First-principles data

Within GGA-PBEsol, a neutral sulfur vacancy (VS) (site 1 of 2) in Cd3SSe2 (space group P3m1, #156) (pure-element reservoirs, 36-atom supercell) is found to have a defect formation enthalpy ΔH_f of 2.81 eV.
A neutral Rh vacancy (14-fold site) in YRh4Ga2Al (space group R-3m) (32-atom cell) was studied in r²SCAN, where its average displacement of first-nearest-neighbor atoms away from the defect site equals -0.023 Å and its largest host-atom relaxation distance equals 0.252 Å.
Mn substituting for Pd (site 2 of 3) in Pd3Bi2S2 (space group C2/m) (1 in 12) was studied in GGA-PBEsol, where its N(E) within ~0.4 eV of E_F equals 0.368 states/eV per atom, its spin polarisation in the vicinity of the Fermi level equals -6.12 %, its total spin moment per cell equals 2.636 μB and its maximum site-projected spin moment equals 2.747 μB.
Within r²SCAN, CrMoRu6Al4 (space group Amm2) is found to have a theoretical density of 8.827 g/cm³, an average nearest-neighbour interatomic distance of 2.579 Å, a cell length a of 6.029 Å, a b-axis lattice constant of 4.242 Å, a cell length c of 12.69 Å and a mean bond length at the Cr site for 8-fold coordination of 2.599 Å.
A substitutional zinc impurity at the mercury site (ZnHg) (site 2 of 2) in CdHgTe2 (space group P3m1, #156) (1/8 substitution) was studied in r²SCAN, where its cell length a equals 4.614 Å, its cell length c equals 15.14 Å, its mean distance between the dopant and its 4 nearest neighbours equals 2.689 Å and its relative change in volume per atom equals -1.346 %.
YSc2InN4 (space group C2/m, #12) was studied in GGA-PBEsol, where its elastic Debye temperature θ_D equals 651.2 K.
Pd3Cu7 (space group C2/m, #12) was studied in r²SCAN, where its formation energy per atom equals -0.11 eV atom⁻¹.
LaCo2Ga5 (space group Immm, #71) was studied in GGA-PBEsol, where its bulk modulus B_0 equals 101 GPa.